Calculated properties

Calculations on a surface Hf atom (bonded to 6 O, and to Cl of the adsorbate; 1.8 Å below the adsorbate-free surface's top heavy atom) beside intact adsorbed SiMe2Cl2 on monoclinic HfO2(-111) hydroxylated to 2.3 bridged and 2.3 terminal OH groups/nm² (at a coverage of 0.76/nm²) with PBEsol ΔSCF on r2SCAN+rVV10 geometries (remark: its lab check passed, but had no case like this; partly dissociated, with a bond stretched by over 18%; at best metastable, as a reacted form is lower; less sure for a transition metal in a compound) yield a Hf 4f7/2 core-level shift with respect to the substrate line of 0.07 eV.